DFT results

According to DFT-HSE06, a Ta_Hf center in HfO2 (hafnium dioxide) (space group Pca2_1) (charge 0, spin 1/2, about C1 symmetry, nucleus: Hf with 7 O at 2.04 to 2.25 Å, 3.52 Å from the atom with the most spin) (remark: hardly checked against measurements for such a metal; the electron may be partly the host's own; the isotropic part lacks core polarization) has a Hf-177 isotropic HFCC of 11.1 MHz and a ¹⁷⁷Hf anisotropic hyperfine parameter b (A∥ = a + 2b) of -0.31 MHz.